First-principles data

| Compound | Space group | System | Theory | EA [eV] |
|---|---|---|---|---|
| CdZrF<sub>6</sub> | Fm-3m | (001) surface, d<sub>slab</sub> = 4.2 Å | GAM | 4.5 |
| InSbSnS | R3m | (11-20) surface, d<sub>slab</sub> = 4.8 Å | GGA-PBEsol | 3.9 |
| Ag<sub>2</sub>HfCl<sub>6</sub> | - | zinc at the silver position in a sheet, on 1 of 8 sublattice sites | BEEF-vdW | 4.6 |
| CaCu<sub>2</sub>GeS<sub>4</sub> | I-42m | (100) surface, d<sub>slab</sub> = 5.8 Å | GGA-PBEsol | 3.7 |
| HgZn<sub>3</sub>S<sub>3</sub>Te | P3m1 | (11-20) surface, d<sub>slab</sub> = 6.0 Å | EV93 | 3.4 |
| Zr2Pt2AlBi | I-42d | (110) surface, 11.2 Å film | r²SCAN | 3.9 |
| Ca<sub>2</sub>AlBiO<sub>6</sub> | P2<sub>1</sub>/c | (010) surface, d<sub>slab</sub> = 8.4 Å | TM | 5.0 |
| In3As2Sb | Cmc21 | (110) surface, 13.0 Å film | HISS | 4.0 |